Simulation summary

Crystal & Space group & Case & Theory & Remark & Result \\
\hline
TaH3Cp2 adsorbed on Si-terminated TaSi2(10-12) & - & - & r2SCAN+rVV10//rev-vdW-DF2 & the same calculation in rev-vdW-DF2 missed its lab check & adsorption energy ΔE_ads (exothermic negative) -1.54 eV; formation energy w.r.t. Ta(s) + CH4(g) + H2(g) 10.60 eV \\
amorphous multicomponent oxide with In, Ga and Zn cations in a mole ratio of 3:1:2 & - & Ga atom (bonded to 4 O; 3.80 Å from the defect) at interstitial H (charge +1; as a hydroxyl; nearest metals Zn at 2.2 Å, Ga at 2.5 Å, Ga at 2.8 Å, Zn at 2.8 Å and In at 3.0 Å) & r2SCAN meta-GGA & such values missed their lab check; a learned potential made the glass & C_Q (e²qQ/h) of ⁷¹Ga 12.2 MHz; quadrupole asymmetry parameter η 0.52 \\
amorphous InGaZnO4 (cooled at 3 K/ps) & - & O atom (bonded to 2 In and 1 Ga at 1.86 to 2.22 Å), defect-free, quenched sample 4 & HSE06 on r2SCAN geometries & such values missed their lab check; a learned potential made the glass & ¹⁷O quadrupole coupling constant (C_Q) 5.68 MHz \\
gas-phase dissociative ionization e⁻ + ZrCl2(OMe)2 → ZrCl2(OMe)⁺ + OCH3 + 2 e⁻ & - & - & B2GP-PLYP-D3(BJ)//ωB97X-D3(BJ) & not checked against measurements & thermodynamic energy threshold E_thr at 0 K 12.13 eV \\
LiIr & P-6m2 & r2SCAN structure & r2SCAN + Boltzmann transport with a constant mean free path & not checked against measurements & transverse ordinary magnetoresistance Δρ/ρ_0 (three-axis mean, B × mean free path = 100 T·nm) 0.25 %; transverse ordinary magnetoresistance Δρ/ρ_0 (three-axis mean, B × mean free path = 1000 T·nm) 13 %; orbital Δρ_∥/ρ_0 averaged over three axes at Bℓ = 100 T·nm 0.086 %; orbital Δρ_∥/ρ_0 averaged over three axes at Bℓ = 1000 T·nm 0.74 % \\
wurtzite-structured GaN(0001) thin film with boron-terminated TiB2(0001) top and bottom electrodes shorted together & - & 8 cation planes thick, AlB2-type TiB2 strained to fit the film, abrupt single-domain model & r2SCAN+rVV10 & not checked against measurements & average out-of-plane polar displacement of cations relative to anions in the bulk 0.64 Å \\
gas-phase ion-pair dissociation e⁻ + ZnH(SiH3) → Zn(SiH3)⁺ + H⁻ + e⁻ & - & - & r2SCAN-D4//ωB97X-D3(BJ) & not checked against measurements & thermodynamic energy threshold E_thr at 0 K 9.52 eV \\
1T-Nb2CS2 & P-3m1 & r2SCAN structure & r2SCAN + Boltzmann transport with a constant relaxation time & this method missed its lab check on Hall coefficients for a constant mean free path; without dispersion, so weakly bound layers or chains may lie too far apart; so anisotropic that a polycrystal's value can lie far from the mean; numerically unsure, as it hardly conducts in one direction & initial slope dρ_H/dB of the ordinary Hall resistivity for B ∥ a at 295 K (negative if electron-like) -0.448 ×10⁻¹⁰ m³/C; ordinary Hall coefficient R_0 in the low-field limit (T = 295 K, H ∥ c, negative for electrons) -2.71 ×10⁻¹⁰ m³/C; direction-averaged ordinary low-field Hall coefficient R_H at 295 K (negative for electrons) -1.20 ×10⁻¹⁰ m³/C \\
gaseous Hf(vinyl)(NMe2)3 & - & - & PBE0-D3(BJ) & - & d(Hf-C), centre to ligand 2.234 Å; d(Hf-N), centre to ligand 2.020 Å; IAO atomic charge at the Hf center 1.35 e; atoms-in-molecules (AIM) charge of the central Hf atom 2.39 e \\
the gas-phase reaction Si2H6 → SiH4 + SiH2 & - & - & r2SCAN-D4//PBE0-D3(BJ) & the same calculation in ωB97M-V missed its lab check & enthalpy of reaction at 298 K 248.5 kJ mol⁻¹ \\
fluorinated silicate glass (SiOF) containing 7 at.% F (Si36F8O68 cell) & - & reaction Si-F + NH3 → Si-NH2 + HF of one molecule with one Si-F bond, at one 1.58 Å bond picked for a low transition state, with the attacked Si bonded to F at 1.58, O at 1.60, O at 1.61 and O at 1.62 Å, and the leaving F to Si at 1.58 Å, the 1st of 2 such & rev-vdW-DF2 on r2SCAN+rVV10 geometries & not checked against measurements; the glass is a bond-switching model & insertion energy of the intact molecule from the gas phase to a site beside the bond in the empty glass -0.14 eV \\
amorphous multicomponent oxide with In, Ga and Zn cations in a mole ratio of 5:1:3 & - & O atom (bonded to 1 In, 1 Ga and 1 Zn; 2.78 Å from the defect) at interstitial H (charge -1; as a hydroxyl; nearest metals Zn at 2.4 Å, Ga at 2.5 Å, In at 2.6 Å, In at 2.7 Å and In at 2.8 Å) & HSE06 on r2SCAN geometries & such values missed their lab check; a learned potential made the glass; metals trap two of the electrons, and in HSE06 such forms are almost never as stable as charge +1 & ¹⁷O quadrupole coupling constant (C_Q) 4.73 MHz \\
the reaction C2H4* → 2 CH2* on Al/Ni-terminated NiAl(110) & - & - & optB88-vdW//rev-vdW-DF2 & not checked against measurements & energy of reaction with all species adsorbed separately 1.12 eV \\
gas-phase reaction ZrF4(OMe2) → ZrF4 + Me2O & - & - & a collision-limit estimate on ωB97M(2)//PBE0-D3(BJ) & not checked against measurements & log10 of the upper-bound first-order rate constant (s⁻¹) in the high-pressure limit at 200 °C 8.0; log10 of the upper-bound first-order rate constant (s⁻¹) in the high-pressure limit at 300 °C 9.6; log10 of the upper-bound first-order rate constant (s⁻¹) in the high-pressure limit at 400 °C 10.8 \\
gas-phase reaction Ir(Me-amd)(cod) → Ir(Me-amd) + cod & - & Me-amd: N,N'-dimethylacetamidinato, cod: 1,5-cyclooctadiene & a collision-limit estimate on PBE0-D3(BJ) & not checked against measurements & log10 of the upper-bound first-order rate constant (s⁻¹) in the high-pressure limit at 200 °C -32.5; log10 of the upper-bound first-order rate constant (s⁻¹) in the high-pressure limit at 300 °C -23.2; log10 of the upper-bound first-order rate constant (s⁻¹) in the high-pressure limit at 400 °C -16.6 \\
an isolated pair of neutral Sc and Pd atoms & - & lowest electronic state found, relative to the separate atoms & scalar-relativistic Hartree-Fock & not checked against measurements & interatomic potential at 0.6 Å 958.9 eV; interatomic potential at 0.7 Å 543.8 eV; interatomic potential at 0.8 Å 313.1 eV; interatomic potential at 0.9 Å 187.3 eV; interatomic potential at 1 Å 115.7 eV; interatomic potential at 1.1 Å 72.76 eV \\